Task: estimate the DD-RSH-CAM result for CsCuF$_{6}$ (space group R$\bar{3}$) (+0.5% equibiaxial strain in (10$\bar{1}$0)).
Answer: calculated electronic band gap 6.11 eV